Simulation summary

Within r²SCAN, a free-standing 2D crystal of Ag2WSe4 is found to have a lattice constant a of 6.029 Å and a height between the outermost atoms of 2.971 Å. Within PBEsol, a (001)-oriented slab of ScPdGa (thickness t ≈ 8 Å) is found to have a lattice constant a of 4.353 Å, a lattice constant b of 6.194 Å, a mean distance to the nearest neighbour of 2.557 Å and a height between the outermost atoms of 6.380 Å. Se substituting for Cl (site 1 of 2) in Fr2TaSCl5 in I4mm (1 in 20) was studied in r²SCAN, where its lattice constant a equals 7.411 Å, its lattice constant c equals 10.83 Å, its mean distance from the doped site to its nearest neighbour equals 2.734 Å and its change in volume per atom equals 0.833 %. P replacing C (P_C) in Hf2Nb2CN2 in C2, monoclinic (substituted fraction x = 1/5) was studied in r²SCAN, where its lattice constant a equals 6.396 Å, its lattice constant b equals 9.041 Å, its lattice constant c equals 4.484 Å, its mean distance from the doped site to its 6 nearest neighbours equals 2.416 Å and its change in volume per atom equals 2.780 %. Within PBEsol, Au substituting for Ir (14-fold site) in MgTi2CrIr2Al2 in P-4m2 (1 in 8) is found to have a lattice constant a of 4.305 Å, a lattice constant c of 6.213 Å, a mean distance from the doped site to its 14 nearest neighbours of 2.907 Å and a change in volume per atom of 1.029 %. Within PBEsol, N replacing O (N_O) in Ni3O4 in I41/amd, tetragonal (substituted fraction x = 1/16) (remark: doubtful) is found to have a lattice constant a of 5.669 Å, a lattice constant c of 8.018 Å, a mean distance from the doped site to its 4 nearest neighbours of 1.860 Å and a change in volume per atom of -0.412 %. Si replacing Al (Si_Al) (site 1 of 3) in GaAl3PSb3 in Pm, monoclinic (substituted fraction x = 1/12) was studied in r²SCAN, where its lattice constant a equals 6.927 Å, its lattice constant b equals 4.221 Å, its lattice constant c equals 7.318 Å, its mean distance from the doped site to its 4 nearest neighbours equals 2.553 Å and its change in volume per atom equals -0.198 %. Al replacing Ga (Al_Ga) (site 6 of 7) in InGa7PSb7 in Cm, monoclinic (substituted fraction x = 1/14) was studied in r²SCAN, where its lattice constant a equals 28.24 Å, its lattice constant b equals 4.321 Å, its lattice constant c equals 7.482 Å, its mean distance from the doped site to its 4 nearest neighbours equals 2.659 Å and its change in volume per atom equals 0.158 %. Within r²SCAN, Ta substituting for Nb in Cs2NbBr2I4 in I4/mmm (1 in 4) is found to have a lattice constant a of 8.237 Å, a lattice constant c of 11.07 Å, a mean distance from the doped site to its 6 nearest neighbours of 2.709 Å and a change in volume per atom of 0.035 %. Au replacing Ni (Au_Ni) in Heusler LiNi2Ge (substituted fraction x = 1/16) was studied in r²SCAN, where its lattice constant a equals 5.667 Å, its mean distance from the doped site to its 8 nearest neighbours equals 2.544 Å and its change in volume per atom equals 2.697 %. Within r²SCAN, a free-standing 2D crystal of NbMoSe4 is found to have a lattice constant a of 3.413 Å, a lattice constant b of 5.910 Å and a height between the outermost atoms of 3.341 Å. NaLiH2S2 in C2, monoclinic was studied in r²SCAN, where its lattice constant a equals 5.763 Å, its lattice constant b equals 5.758 Å and its lattice constant c equals 6.665 Å.